compound, symmetry, case, theory, remark, result
CdBr2, -, "2D form, -1% in-plane uniaxial strain perpendicular to the shortest lattice vector", DFT-LDA, without LO-TO splitting, top zone-centre optical mode 190 1/cm
SrLaAgSe3, C2/m, -1.5% isotropic strain within the (010) plane, HSE06 hybrid DFT, -, computed energy band gap 1.8 eV
LiK2F6, P-62m, -, DFT (PBEsol), -, average DOS within approximately ±0.2 eV of the Fermi level 1.784 states/eV per atom
Rb3LiAg2Bi2, Pm, -, DFT (PBEsol), -, electron effective mass m* 0.22 m₀
ZnPb2S2Se, C2, -, DFT (PBEsol), -, G_H 23.81 GPa; Hill-averaged Young's modulus 61.85 GPa; ν_VRH 0.299; polycrystalline P-wave velocity 3.421 km/s; transverse sound velocity v_t of the polycrystalline aggregate 1.833 km/s
AgHgInTe3, Cm, -, HSE06 hybrid DFT, doubtful: it includes the strain energy of another functional's geometry, formation energy from the elements -0.4 eV per atom
Na2SeO4, Cmcm, -1.5% strain applied along the [010] axis, DFT-LDA, -, computed energy band gap 3.3 eV
LaTiPt2Ge2, P-3m1, -, r2SCAN meta-GGA, -, formation energy from the elements -1.1 eV per atom
CuNiO2, I4122, -, PET-MAD-S 1.6 (machine-learned potential), -, atomic volume 10 Å³/atom
ordered Hf0.5Ti0.5Cl3, Fm-3m, -, DFT (PBEsol), -, C44 14.40 GPa; highest spin moment of any atom 1.169 μB; ν_VRH 0.264; polycrystalline P-wave velocity 5.007 km/s; transverse sound velocity v_t of the polycrystalline aggregate 2.837 km/s; Debye temperature from elastic constants 306.0 K
LaYScGaC, Pmmm, +0.8% isotropic strain within the (001) plane, DFT (PBEsol), -, atomic volume 22 Å³/atom
MgBeMn2Te4, Cm, -, DFT (PBEsol), doubtful, hole eff. mass (directional harmonic avg.) 0.920 m₀
CaCu2Sn2, C2/m, -, DFT (PBEsol), without LO-TO splitting, top zone-centre optical mode 223 1/cm
V6RuPd, Pm-3, -, DFT-LDA, doubtful: it includes the strain energy of another functional's geometry, formation energy from the elements -0.2 eV per atom
Ti5Ru6Al, Immm, -, DFT (PBEsol), -, Debye temperature from elastic constants 503.0 K
C3H5NS2, P-1, -, HSE06+D3, -, longest S bond length in the first coordination shell 1.806 Å